First-principles data

When a single F_ad on bare, dimerized Si(100) (buckled, p(2×2)) is calculated with r²SCAN+rVV10 (remark: may depend on the cell and k-mesh), the adatom–Si bond length (shortest) at the lowest-barrier diffusion transition state is 1.85 angstrom, the perpendicular height at the transition state for the most favourable hop, referenced to the clean surface's highest atom is 0.28 angstrom and the absolute Hirshfeld spin moment of the adatom at the saddle point of the easiest hop is 0.00 Bohr magnetons.

When an individual iridium atom on otherwise adsorbate-free NiSi(010) (Pnma indexing, smallest lattice constant b) is calculated with r²SCAN+rVV10 (remark: probably depends on the cell's size; the thin slab distorts; the surface is metastable, as it has a lower form), the adatom–Si bond length (shortest) at the lowest-barrier diffusion transition state is 2.19 angstrom, the perpendicular height at the transition state for the most favourable hop, referenced to the clean surface's highest atom is 1.40 angstrom, the Bader charge at the transition state of the lowest-barrier hop is -1.43 e and the absolute Hirshfeld spin moment of the adatom at the saddle point of the easiest hop is 0.00 Bohr magnetons.